DFT results

Crystal, Space group, Theory, Density of states within about 0.2 eV of the Fermi level [states/eV per atom], Drude plasma energy (mean over directions) [eV], "Resistivity times mean free path, ρλ (mean over directions) [10⁻¹⁶ Ω m²]"
Ag2Cu3, C2/m, r²SCAN, 0.273, 8.958, 7.675